First-principles data

crystal & space group & case & theory & formation energy per atom [eV/atom] \\
\hline
BaCa₂LaNi & P4/mmm, No. 123 & - & MACE-MPA-0 (machine-learned potential) & -0.07 \\
Ti₂TaAl₅ & Pmmm, No. 47 & - & vdW-DF-cx & -0.37 \\
VMo & P4/nmm, No. 129 & superlattice with 2/2 periodicity & r²SCAN & -0.11 \\
FrAlS₂ & C2/c, No. 15 & - & PET-MAD-S 1.6+D3(BJ) (machine-learned potential) & -1.55 \\
NaAgGa₂Te₄ & I4̄, No. 82 & - & MACE-MPA-0 (machine-learned potential) & -0.45 \\
Nb₃WO₆ & R3, No. 146 & - & GGA-PBEsol & -2.09 \\
Zr3W3Ge2Si & P-62m & - & rMS-RPBEl & -0.49 \\
HfZr2Al & I4/mmm & - & r²SCAN & -0.27 \\